Calculated properties

Within revTPSS, yttrium chromate(V) [I41/amd, no. 141] is found to have a formation energy per atom of -2.61 eV per atom.
Within revTPSS, chromium(III) oxychloride [Pmmn, no. 59] (remark: it relaxed far from the starting structure) is found to have a formation energy per atom of -1.65 eV per atom. As measured, it has a formation enthalpy of -139 kcal/mol.